Within PBEsol, InLiP (space group P-3m1, trigonal) is found to have a mean atomic volume of 21 Å³/atom.